DFT results

amorphous InGaZnO4 of low density (4.75 g/cm³), Zn atom (bonded to 4 O at 1.92 to 2.01 Å), defect-free, quenched sample 6 / LAK on r2SCAN geometries (remark: such values missed their lab check; a learned potential made the glass) / quadrupole coupling C_Q of ⁶⁷Zn 24.8 MHz
dehydrated amorphous SiO$_2$ surface exposing strained silicon atoms and bearing 1.4 free OH groups per square nanometer, Cl atom (bonded to Mo, and to Si of the surface) of intact adsorbed MoOCl4, adsorption density 0.69 nm⁻² / r2SCAN ΔSCF on r2SCAN+rVV10 geometries (remark: not checked against measurements; one small patch, and a learned potential made the glass; the surface is metastable, as it has a lower form; at best metastable, as a reacted form is lower) / core-level Cl 2p3/2 binding-energy shift (relative to Cl bonded to Mo in gaseous MoOCl4) 0.47 eV / initial-state part of the Cl 2p3/2 shift (relative to Cl bonded to Mo in gaseous MoOCl4) 0.95 eV / final-state (screening) part of the Cl 2p3/2 shift (relative to Cl bonded to Mo in gaseous MoOCl4) -0.48 eV